First-principles data

Formula  System  Theory  Remark  Quadrupole coupling C_Q of ¹¹⁵In [MHz]
amorphous ternary oxide containing indium and zinc in a mole ratio of 2 to 1  In atom (bonded to 6 O at 2.11 to 2.33 Å), defect-free, quenched sample 7  LAK on r2SCAN geometries  such values missed their lab check, which had only other elements; a learned potential made the glass  190